DFT (PBEsol) predicts that NiCu (R-3m) has an energy of formation of 0.01 eV/atom.

r2SCAN+D3(BJ) gives Rb₂CdF₂I₂ (I4/mmm, tetragonal) an energy of formation of -2.15 eV/atom.

DFT-LDA predicts that La2Co2GeSi (P4mm) (remark: doubtful: it includes the strain energy of another functional's geometry) has an energy of formation of -0.68 eV/atom.

SevenNet-0 (machine-learned potential) gives SbSO₃F (P2₁/m, monoclinic) an energy of formation of -1.47 eV/atom.

PBEsol+D3(BJ) gives BaMgZnGa₂ (I4̄m2, tetragonal) an energy of formation of -0.36 eV/atom.

mBEEF gives MgSnN₂ (I4̄2d, tetragonal) (remark: doubtful: it includes the strain energy of another functional's geometry) an energy of formation of -0.45 eV/atom.

PET-OMat-S (machine-learned potential) gives NbWCN (I4₁md, tetragonal) an energy of formation of -0.29 eV/atom.

SCAN predicts that ordered Cd₀.₅Hg₀.₅Se (P4/mmm, tetragonal) (remark: doubtful: it includes the strain energy of another functional's geometry) has an energy of formation of -0.33 eV/atom.